Calculated properties

compound; space group; case; functional; formation energy [eV/atom]
YRhCdSi; Pnma, No. 62; ISPIN = 1; DFT-r2SCAN; -0.78